CdZn2Ge3As2P4 (I-42d), (105) surface / r²SCAN / specific surface energy: 0.81 J/m^2
NiV2Se6 (40-3) (C2/m), no spin / r²SCAN / specific surface energy: 0.11 J/m^2
Ac4AsS3 (Cmmm) / r²SCAN / formation energy per atom: -2.19 eV/atom
BPH6 (Pmn21) / r2SCAN+rVV10 / magnetization M: 0.00 μB per atom
NaAgCd2B2S6 (P1) / r2SCAN+rVV10 / formation energy per atom: -0.66 eV/atom
Li2Cu3Al (P63/mmc) / r2SCAN, for the best-conducting or the mean polarisation / lowest plasmon energy for the electric field along the most conductive direction or averaged over directions: 11.53 eV
MgAl2 (Fd-3m) / anisotropic Eliashberg theory in r2SCAN / anisotropic Migdal–Eliashberg critical temperature T_c calculated with r²SCAN: 0.6 K
La4MgAl2SiO12 (R-3) / HSE / computed E_g: 5.42 eV
KMn2FeO6 (C2/m), temperature: 300 / HSE / four-phonon scattering fraction for heat-carrying phonons at 300 K (BTE, HSE06): 13.6 % / phonon mean free path at 50% cumulative lattice thermal conductivity at 300 K (BTE, HSE06): 21.0 nm
Ho8Bi3O8Te (C2/m) / r²SCAN / formation energy per atom: -3.06 eV/atom
wurtsalt ZnZrN2 (01-11) / r²SCAN / specific surface energy: 1.41 J/m^2
GeRe2O6 (Pbcn) / HSE / computed E_g: 1.55 eV